First-principles data

a-InGaZnO4 (cooling rate 270 K/ps), Zn atom (bonded to 3 O; to 4 O without the defect; 2.47 Å from the defect) at an O vacancy (charge 0; the missing O was bonded to 1 In, 1 Ga and 2 Zn; nearest metals Zn at 1.8 Å, Ga at 1.9 Å, In at 2.0 Å, Zn at 2.5 Å and Zn at 3.7 Å) by r2SCAN (remark: such values missed their lab check; a learned potential made the glass) => C_Q(⁶⁷Zn) 43.1 MHz, quadrupolar asymmetry parameter η_Q 0.63
Si at the Σ5 (001) twist grain boundary in bcc Mo, substituting for Mo, 1.01 solute atoms per nm² by PBEsol + Landauer transport (remark: the same calculation in r2SCAN missed its lab check on pure metals' clean boundaries; may not be converged) => additional specific resistance due to the solute 0.010 fΩ m², RA product 1.08 fΩ m², average electron reflection coefficient 57.9 %, ballistic Landauer conductance per unit area 0.5362 ×10¹⁵ S/m²
Al2O3(0001) (α phase, bare surface), reaction Al(Me2amd)2* + H(Me2amd)(g) → Al(Me2amd)3* + H* (on O) (Me2amd = N,N'-dimethylacetamidinate) at a top Al atom (originally bonded to 3 O), 1.37 nm² supercell by rev-vdW-DF2//r2SCAN+rVV10 (remark: not checked against measurements; a state may be metastable) => ligand uptake energy (negative = exothermic) 0.14 eV
diamond cubic Si [Fd-3m], As on Si's site next to interstitial F, charge +1, spin 1/2, about Cs symmetry, nucleus: Si with 3 Si at 2.34 to 2.35 Å and 1 As at 2.39 Å, 3.44 Å from the atom with the most spin by DD-PBE0 on HSE06 geometries (remark: this charge is never the stable one; probably depends on the cell's size; the isotropic part lacks core polarization) => Fermi-contact hyperfine coupling a for silicon-29 -20.5 MHz, ²⁹Si anisotropic hyperfine parameter b (with A∥ = a + 2b) 0.22 MHz
GaN(0001):H, reaction AlCl3(g) + H* → AlCl2* + HCl(g) (exchange with a surface group; the molecule's Cl atom bonds to the surface group's H atom, and the rest of the molecule stays on the surface) at a surface Ga atom, H coverage of 3/4 monolayer, surface supercell of 1.05 nm² by rev-vdW-DF2//r2SCAN+rVV10 (remark: not checked against measurements) => energy barrier measured from an intermediate 1.19 eV, transition-state energy relative to the separated reactants -0.53 eV, ΔE‡_rev (referenced to an intermediate) 0.95 eV, overall energy barrier including desorption (largest rise from any state to a later one) 1.77 eV
O-deficient, Y-doped monoclinic HfO2 (P21/c), 12.5% of cation sites holding Y and 3.12% of O sites empty for charge neutrality, on a (111) polar-phase template at +2% epitaxial strain, in its own energetically favored orientation, one Hf28Y4O62 quasirandom configuration by r2SCAN+rVV10 => effective coordination number of Y 6.7, average bond length of Y 2.276 Å, effective coordination number of Hf 6.5, average bond length of Hf 2.117 Å, effective coordination number of O 3.3, average bond length of O 2.128 Å
aqueous conversion of [Cu(C2O4)(H2O)4] (octahedral, doublet, ligand bound by 2 carboxyl O) to [Cu(C2O4)(H2O)3] (square pyramidal, doublet, ligand bound by 2 carboxyl O), balanced by liquid water; ligand, in any protonation state: oxalate by ωB97M-V/SMD//B3LYP-D4 with 12 explicit outer waters and a learned potential's vibrations (remark: not checked against measurements; unsure by about 10 kJ/mol) => ΔG⦵ at 25 °C 3.0 kJ mol⁻¹
a-Si3N4 surface bearing 4.3 NH2 groups and 4.3 NH groups per nm², trihydrido(trimethylamine)aluminium adsorbed, surface cell area 1.16 nm² by transition-state theory on r2SCAN+rVV10 (remark: not checked against measurements; one patch of a glass that a learned potential made; the slab has a lower form) => Arrhenius activation energy for molecular desorption (250 °C) 0.98 eV, log10(ν_des / s⁻¹) for desorption of the intact molecule at 250 °C 17.5, log10 of the first-order rate constant for molecular desorption in s⁻¹ at 150 °C 5.8, log10 of the first-order rate constant for molecular desorption in s⁻¹ at 250 °C 8.1, log10 of the first-order rate constant for molecular desorption in s⁻¹ at 350 °C 9.6, log10 of the first-order rate constant for molecular desorption in s⁻¹ at 450 °C 10.7
vacancy of In beside a vacancy of Se in free-standing monolayer InSe by r2SCAN+rVV10+SOC (remark: such values missed their lab check) => (0/−) CTL above the VBM 1.01 eV, (0/−) CTL below the CBM 1.04 eV, (0/-1) charge transition level relative to the vacuum level -5.23 eV
6.9 N atoms per nm² between two CsCl-type NiAl(110) crystals, bottom-to-top order, close-packed directions parallel by r2SCAN (remark: an idealized interface; a lower structure may exist) => σ_Bader(N) -15.6 e/nm²
pristine TiN(100), F atom (in C2F3O2; bonded to C; one of 3 alike) of reacted CF3COOH (split into C2F3O2 (on Ti) and H (on N)), adsorption density 0.86 nm⁻² by PBEsol ΔSCF on r2SCAN+rVV10 geometries (remark: its lab check passed, but had no case like this; other products may be lower; the hole is probably overscreened in this small cell; a charge-transfer final state, so the main line may lie higher) => binding energy E_b of the fluorine 1s level with respect to the Fermi energy after calibration to one experimental line 688.94 eV
4H-silicon carbide, hydrogen-for-carbon substitution, 4H, C k site, +1 charge state, off-center H, free-carrier scattering neglected, defect concentration 1×10²⁰ cm⁻³, directionally averaged by HSE06 (partly with r2SCAN force constants) + T-matrix and Boltzmann transport (remark: the same calculation in r2SCAN missed its lab check on dopants that give free carriers; the defect's scattering is probably a little low; from a small supercell, whose images affect the defect strongly; rough, as an atom is too loosely held to be harmonic) => κ_lat(200 K) 168 W/(m K), κ_lat(400 K) 100 W/(m K), κ_lat(600 K) 76.2 W/(m K)
the gas-phase dissociative ionization e⁻ + Al(CH2Ph)Cl2 → AlCl2 + CH2Ph⁺ + 2 e⁻ by ωB97M-V//ωB97X-D3(BJ) (remark: not checked against measurements) => minimum energy thermochemically required for the reaction at 0 K 10.26 eV
AlAs (aluminum arsenide), tin-for-aluminum substitution, net charge +1 per defect, number density 1 x 10^20/cm^3, scattering by free charge carriers excluded by PBEsol (partly with r2SCAN force constants) + T-matrix and Boltzmann transport (remark: the same calculation in r2SCAN missed its lab check on dopants that give free carriers) => lattice thermal conductivity κ_L at 300 K in the mass-only approximation for defect scattering 35.1 W/(m K)
atomic Cl adsorbed on hydroxylated monoclinic ZrO2(-111), with 2.3 terminal OH, 2.3 bridging OH and 2.3 H2O per nm², coverage 0.75 per nm² by r2SCAN+rVV10 (remark: not checked against measurements) => E_slab+ads − E_slab − E_ads,free -1.41 eV, adsorption energy relative to ½ Cl2 -0.10 eV
clean (-111) facet of m-HfO2, ligand transfer O* + MoF6 → O-MoF5* + F*, which hands F to a top Hf atom (originally bonded to 6 O), 1.31 nm² supercell by r2SCAN+rVV10 => bond length of the newly formed F–Hf bond in the product state 1.91 Å, bond length of the newly formed Mo–O bond in the product state 1.74 Å
Mo(NtBu)2(NMe2)2 adsorbed on bare β-Mo2N(001), intact molecule, surface coverage 0.69 nm^-2 by rev-vdW-DF2 (remark: the same calculation in r2SCAN+rVV10 missed its lab check; the surface is metastable, as it has a lower form) => E_slab+ads − E_slab − E_ads,free -5.05 eV
CH3CO* → CH3* + CO* on Ir(211) by harmonic transition-state theory on r2SCAN+rVV10//rev-vdW-DF2 (remark: the same calculation in rev-vdW-DF2 missed its lab check on barriers) => base-10 logarithm of the forward reaction rate constant in s⁻¹ at 200 °C 4.0, base-10 logarithm of the forward reaction rate constant in s⁻¹ at 300 °C 5.7, base-10 logarithm of the forward reaction rate constant in s⁻¹ at 400 °C 6.8, log10(k_rev/s⁻¹) at 300 °C, per site at unit coverages -4.1
Ta (tantalum) [Im-3m, cubic], freestanding NW (wire axis ∥ [111], D = 1.73 nm), 37 atoms per period by RPBE on rescaled r2SCAN geometries (remark: this method missed its lab check on elements' work functions) => WF 4.20 eV
gas-phase reaction CF3Cl → CF3 + Cl by ωB97M-V//PBE0-D3(BJ) => bond dissociation enthalpy at 298 K 369.1 kJ mol⁻¹, Gibbs free energy of reaction at 298 K and 1 bar 326 kJ mol⁻¹, Gibbs free energy of reaction at 500 K and 1 bar 297 kJ mol⁻¹, Gibbs free energy of reaction at 700 K and 1 bar 268 kJ mol⁻¹
hydrogenated amorphous silicon carbonitride (a-SiCN:H, 21 at.% H, Si46N32C26H28 cell), one H2O molecule, lowest-energy solute site in one amorphous cell, centred 2.14 Å from the nearest atom of the solute-free host, minimum solute–host separation r(H–N) = 2.00 Å by r2SCAN+rVV10 (remark: not checked against measurements; the glass is a bond-switching model; for the intact gas, which may also react with the glass) => insertion energy (from the gas phase, negative when bound) -0.76 eV, zero-point vibrational energy (ZPVE) correction to the solution energy 0.08 eV
polar orthorhombic (Pca21) Hf0.5Zr0.5O2 with Ca on 3.12% of the cation sites and compensating vacancies on 1.56% of the O sites, (001) film, -2% biaxial strain, one Zr16Hf15CaO63 SQS by r2SCAN+rVV10 => mean Born charge of calcium 2.56 e, mean Born charge of hafnium 5.22 e, mean Born charge of zirconium 5.31 e, mean Born charge of oxygen -2.63 e
amorphous oxide with a metal composition of In:Ga:Zn = 2:2:1, O atom (bonded to 2 In and 1 Ga; 2.74 Å from the defect) at interstitial H (charge +1; as a hydroxyl; nearest metals Ga at 2.3 Å, Ga at 2.3 Å, Zn at 2.4 Å, Zn at 2.5 Å and In at 2.6 Å) by r2SCAN (remark: such values missed their lab check; a learned potential made the glass; includes a lasting rearrangement of the glass) => C_Q (e²qQ/h) of ¹⁷O 4.63 MHz, quadrupolar asymmetry parameter η_Q 0.16
the reaction SiF2I* → SiF2* + I* on Si-terminated CoSi2(111) by r2SCAN+rVV10//rev-vdW-DF2 (remark: not checked against measurements) => energy change of the surface reaction, each species adsorbed on its own -0.43 eV